Calculated properties

crystal; symmetry; system; theory; remark; result
NbN (niobium(III) nitride); Fm-3m; uniaxial deformation normal to the (110) planes, Poisson effect suppressed; r2SCAN; in r2SCAN the structure is unstable, or nearly so, even before it's strained; "in-plane normal stress (along [001], at the highest stress, positive in tension) 47.2 GPa; in-plane normal stress (perpendicular to [001] in the plane, at the highest stress, positive in tension) 29.0 GPa; shortest Nb-N distance (among the unstrained crystal's neighbours, at the highest stress) 2.21 Å; longest Nb-N distance (among the unstrained crystal's neighbours, at the highest stress) 2.67 Å"
ZrN; Fm-3m; in biaxial tension in (111), equal strains in the plane, free along its normal; r2SCAN; past the first instability in r2SCAN; "in-plane normal stress (along [1-10], at the highest stress, positive in tension) 46.8 GPa; in-plane normal stress (perpendicular to [1-10] in the plane, at the highest stress, positive in tension) 46.8 GPa; shortest Zr-N distance (among the unstrained crystal's neighbours, at the highest stress) 2.48 Å; longest Zr-N distance (among the unstrained crystal's neighbours, at the highest stress) 2.48 Å"
Ru (elemental ruthenium); Fm-3m; uniaxial deformation normal to the (111) planes, Poisson effect suppressed; r2SCAN; "run without spin, though a magnetic state lies lower at the highest stress; past the first instability in r2SCAN"; "in-plane normal stress (along [1-10], at the highest stress, positive in tension) 16.0 GPa; in-plane normal stress (perpendicular to [1-10] in the plane, at the highest stress, positive in tension) 16.0 GPa; shortest Ru-Ru distance (among the unstrained crystal's neighbours, at the highest stress) 2.68 Å; longest Ru-Ru distance (among the unstrained crystal's neighbours, at the highest stress) 3.01 Å"